{"compound": "LaScO3/Ba0.5Pb0.5HfO3 on LaScO3(001)", "method": "a dielectric-dependent hybrid + spin-orbit coupling", "remark": "this method failed a lab check: barrier for electrons", "electron barrier from the first layer into the second [eV]": -1.68}
{"compound": "Pna2_1 ZnSiN2(010) on top of R-3c TeO3(01-12)", "method": "r²SCAN+rVV10 with HSE06 band edges", "valence offset (film less substrate) [eV]": 1.05, "conduction offset (film less substrate) [eV]": 2.78}
{"compound": "F-43m BeTe(100)/Fm-3m NdN(100), fit 2", "method": "r²SCAN+rVV10", "work of separation [J/m²]": 1.56, "shortest distance across [Å]": 1.55, "interface dipole [eV]": 2.72}
{"compound": "Rh2Si/GaP(001) interface", "method": "DFT (r2SCAN)", "interface energy [J/m²]": 0.975}
{"compound": "CrSiSe3 homobilayer", "method": "r²SCAN+rVV10", "remark": "this method failed a lab check: work of separation", "work of separation [J/m²]": 0.286}
{"compound": "Ia-3 Lu2O3(110)/Ia-3 Y2O3(110)", "method": "r²SCAN+rVV10", "work of separation [J/m²]": 3.19, "shortest distance across [Å]": 2.17, "interface dipole [eV]": 0.545}
{"compound": "HgCd2O3", "space_group": "R-3m", "method": "DFT (r2SCAN)", "energy of formation [eV/atom]": -0.98}
{"compound": "GaN/In0.125Al0.75Ga0.125N heterostructure on GaN(0001)", "method": "HSE06 + spin-orbit coupling", "remark": "this method failed a lab check: barrier for holes", "hole barrier from the first layer into the second [eV]": 0.368}
{"compound": "R3m GeTe(11-20) on P2/c Lu2WO6(001)", "method": "r²SCAN+rVV10 with HSE06 band edges", "valence offset (film less substrate) [eV]": 4.07, "conduction offset (film less substrate) [eV]": 0.0303}
{"compound": "Fm-3m NiSi2(110)/R3m InGaZnO4(11-20), fit 2", "method": "r²SCAN+rVV10", "remark": "this method failed a lab check: work of separation", "work of separation [J/m²]": 1.43}
{"compound": "P-3m1 CaZn2As2(0001) on top of R-3m MgB9N(10-11)", "method": "r²SCAN+rVV10 with HSE06 band edges", "valence offset (film less substrate) [eV]": 0.749, "conduction offset (film less substrate) [eV]": -0.390}
{"compound": "F-43m BAs(110) on top of Imma MgB7(010)", "method": "r²SCAN+rVV10 with HSE06 band edges", "valence offset (film less substrate) [eV]": 0.198, "conduction offset (film less substrate) [eV]": -0.201}